First-principles data

Task: estimate the rev-vdW-DF2 result for Pd2WTe6 in P-31m.
Answer: density 8.36 g/cm³, energy above competing phases 164 meV/atom and states at Fermi level 0.81 per eV per atom

Q: What does r²SCAN+rVV10 give for SrMgSbCl in P63mc?
A: The density is 3.61 g/cm³, the energy above competing phases is 102 meV/atom and the cohesive energy is 3.55 eV/atom.

Q: What does r²SCAN+rVV10 give for RhKSe$_2$ in #166?
A: The density is 5.54 g/cm³, the energy above competing phases is -60 meV/atom and the cohesive energy is 3.91 eV/atom.

Task: estimate the r2SCAN meta-GGA result for Zr$_5$CN$_4$ in #166.
Answer: density 7.09 g/cm³, energy above competing phases 16 meV/atom, cohesive energy 7.29 eV/atom and states at Fermi level 0.29 per eV per atom

Task: estimate the r2SCAN meta-GGA result for Cu$_{10}$Ni$_5$C$_2$ in #164.
Answer: density 8.79 g/cm³, energy above competing phases 88 meV/atom, cohesive energy 4.47 eV/atom and states at Fermi level 0.43 per eV per atom

Q: What does r2SCAN meta-GGA give for Hf$_9$Ge$_5$ in #140 (without spin polarization)?
A: The density is 12.20 g/cm³, the cohesive energy is 6.17 eV/atom and the states at Fermi level is 0.676 per eV per atom.

Measurements on ZrSe2 (hexagonal, P-3m1) find a density of 5.48 g/cm³.
Task: estimate the optB86b-vdW result for ZrSe$_2$ in #165.
Answer: density 5.22 g/cm³ and energy above competing phases 18 meV/atom

Q: What does r2SCAN meta-GGA give for Ta36SnSi17C18 in P-6m2?
A: The density is 12.22 g/cm³, the energy above competing phases is 85 meV/atom, the cohesive energy is 7.58 eV/atom and the states at Fermi level is 0.29 per eV per atom.

Q: What does r2SCAN meta-GGA give for Au$_2$SrBa$_4$O$_8$ in #139?
A: The density is 7.52 g/cm³, the energy above competing phases is 37 meV/atom and the cohesive energy is 4.71 eV/atom.

Task: estimate the r²SCAN+rVV10 result for Nb$_2$CSe$_2$ in #164.
Answer: density 6.80 g/cm³, cohesive energy 6.26 eV/atom and states at Fermi level 0.194 per eV per atom

Q: What does r2SCAN meta-GGA give for wurtzite-derived TiZnN$_2$?
A: The density is 4.90 g/cm³ and the cohesive energy is 5.00 eV/atom.

Q: What does r2SCAN meta-GGA give for ScFeTe in #216?
A: The density is 6.51 g/cm³, the energy above competing phases is 513 meV/atom, the cohesive energy is 4.04 eV/atom and the states at Fermi level is 0.47 per eV per atom.

Q: What does r2SCAN meta-GGA give for Ta$_4$Ti$_9$NaNS$_{25}$ in #143?
A: The density is 3.72 g/cm³, the energy above competing phases is 29 meV/atom, the cohesive energy is 5.25 eV/atom and the states at Fermi level is 0.32 per eV per atom.

Q: What does r2SCAN meta-GGA give for Mg$_{12}$Nd in #139?
A: The density is 2.33 g/cm³, the energy above competing phases is -2 meV/atom and the states at Fermi level is 0.36 per eV per atom.

Q: What does r²SCAN+rVV10 give for Rh$_2$AgO$_4$ in #166?
A: The density is 7.51 g/cm³, the energy above competing phases is 105 meV/atom, the cohesive energy is 4.50 eV/atom and the states at Fermi level is 0.51 per eV per atom.

Experimentally, Hf2Be17 (R-3m) has a density of 4.78 g/cm³ (rhombohedral, X-ray density).
Q: What does r2SCAN meta-GGA give for Hf2Be17 in R-3m?
A: The density is 4.83 g/cm³, the energy above competing phases is -35 meV/atom, the cohesive energy is 4.31 eV/atom and the states at Fermi level is 0.16 per eV per atom.

Task: estimate the r2SCAN meta-GGA result for GdLaO$_3$ in #62.
Answer: density 7.25 g/cm³, energy above competing phases 36 meV/atom and cohesive energy 6.95 eV/atom

Q: What does r²SCAN+rVV10 give for VPtKO$_4$ in #136?
A: The density is 4.81 g/cm³ and the cohesive energy is 5.16 eV/atom.

Q: What does r2SCAN meta-GGA give for BeNiP in #62?
A: The density is 4.70 g/cm³, the energy above competing phases is 287 meV/atom, the cohesive energy is 4.10 eV/atom and the states at Fermi level is 0.60 per eV per atom.

Task: estimate the r2SCAN meta-GGA result for Mg2NiIr2Si in Cmcm.
Answer: density 9.93 g/cm³, energy above competing phases -22 meV/atom, cohesive energy 5.08 eV/atom and states at Fermi level 0.47 per eV per atom

Q: What does r²SCAN+U give for VTiRhO$_6$ in #102?
A: The density is 5.37 g/cm³ and the energy above competing phases is 36 meV/atom.

Q: What does r²SCAN+rVV10 give for NbRb$_3$TeS$_3$ in #62?
A: The density is 3.46 g/cm³ and the cohesive energy is 3.98 eV/atom.

Q: What does r2SCAN meta-GGA give for Y2NS in R-3m?
A: The density is 5.24 g/cm³, the energy above competing phases is 9 meV/atom, the cohesive energy is 6.10 eV/atom and the states at Fermi level is 0.31 per eV per atom.

Q: What does r2SCAN meta-GGA give for Ni3PbSn in Pnma?
A: The density is 10.75 g/cm³, the cohesive energy is 4.05 eV/atom and the states at Fermi level is 0.623 per eV per atom.

Q: What does r2SCAN meta-GGA give for W$_3$TeS$_5$ in #62?
A: The density is 7.44 g/cm³, the energy above competing phases is 15 meV/atom and the cohesive energy is 5.30 eV/atom.

Q: What does r²SCAN+rVV10 give for GdSb$_{17}$As$_6$TeS$_{35}$ in #1?
A: The density is 4.40 g/cm³, the energy above competing phases is 23 meV/atom and the cohesive energy is 3.35 eV/atom.

Task: estimate the r²SCAN+rVV10 result for CdCsAs in #187.
Answer: density 5.18 g/cm³, energy above competing phases 42 meV/atom and cohesive energy 2.25 eV/atom

Task: estimate the rev-vdW-DF2 result for SnGa$_6$O$_{10}$F$_2$ in #12.
Answer: density 5.62 g/cm³ and energy above competing phases 16 meV/atom

Q: What does r2SCAN meta-GGA give for Re$_7$CN$_2$ in #38?
A: The density is 18.96 g/cm³, the energy above competing phases is 3 meV/atom, the cohesive energy is 6.98 eV/atom and the states at Fermi level is 0.29 per eV per atom.

Q: What does r²SCAN+rVV10 give for AlGa$_2$Cs$_3$Te$_6$ in #15?
A: The density is 4.63 g/cm³, the energy above competing phases is 21 meV/atom and the cohesive energy is 3.17 eV/atom.

Q: What does r²SCAN+rVV10 give for SbAs$_2$I$_9$ in #143?
A: The density is 4.97 g/cm³, the energy above competing phases is 11 meV/atom and the cohesive energy is 2.08 eV/atom.

Task: estimate the r2SCAN meta-GGA result for Al$_2$SrS$_4$ in #97.
Answer: density 2.71 g/cm³, energy above competing phases 27 meV/atom and cohesive energy 4.64 eV/atom